Compound, Space group, Functional, Formation energy [eV per atom]
tetragonal Zr2TaIr, "P42/mmc, tetragonal", DFT (PBEsol), -0.44
trigonal RbSnInCl6, "P312, trigonal", optPBE-vdW, -1.49
rhombohedral Ti4Ru, "R-3m, rhombohedral", HSE06 hybrid DFT, -0.41
monoclinic Zr2TeSe6, "C2/m, monoclinic", r2SCAN meta-GGA, -1.04